ordered FeAl1.5Ga0.5 (C2), under biaxial strain of -0.5% in the (001) plane / r²SCAN / calculated smallest valence-to-conduction band gap at the same k-point 0.720 eV
BaCaCuAg (Amm2) / r2SCAN+SOC / density of states within about 0.2 eV of the Fermi energy 0.621 states/eV per atom / average Fermi velocity 4.397 10⁵ m/s